Relaxed structures from a DFT study of the gas-phase abstraction IrH(PF3)4 + Cl → Ir(PF3)4 + HCl

They can include metastable forms and fragments. Learned potentials proposed many of the starting structures.

The reactants' complex (1 Cl, 12 F, 1 H, 1 Ir and 4 P atoms, doublet), relaxed in ωB97X-D3(BJ):
19
pbc="F F F"
Ir 0.086 -0.218 -0.104
F -3.003 -1.163 0.7
P -1.784 -1.477 -0.2
F -2.511 -1.513 -1.58
F -1.654 -3.001 0.019
F 0.156 1.886 2.453
P -0.699 1.426 1.252
F -0.946 2.818 0.597
F -2.071 1.246 1.937
F -0.152 2.349 -2.151
P 0.235 0.846 -2.029
F -0.586 0.292 -3.23
F 1.628 0.902 -2.721
F 2.754 -1.75 1.05
P 2.18 -0.351 0.727
F 2.58 0.424 2.005
F 3.321 0.142 -0.216
H 0.644 -1.49 -0.946
Cl -0.179 -1.367 2.438
